Calculated properties

compound	symmetry	system	method	remark	hole effective mass (harmonic mean over directions) [m0]
LiGeTaO5	C2/c	+2.4% uniaxial deformation along [010]	GGA-PBEsol	doubtful	3.523
GaSc5N6	P-6m2	-	GGA-PBE	-	0.319
WMoS4	C2/m	under 6 GPa	PBE+D3(BJ)	-	0.534
LiScZr2O6	C2/m	-	r²SCAN	-	1.433